{"compound": "S1 Se1 W1", "space_group": "Cm", "method": "AM05", "remark": "doubtful: it includes the strain energy of another functional's geometry", "mixing energy relative to WS2 and WSe2 in the R3m structure [meV/atom]": -2.725}